DFT results

LiFe2F6 in #143
functional: r2SCAN+U
maximum on-site magnetic moment: 4.08 Bohr magnetons
net magnetization: 0.64 T
energy gain of the FM state over the most stable alternative spin configuration: -18 meV per magnetic atom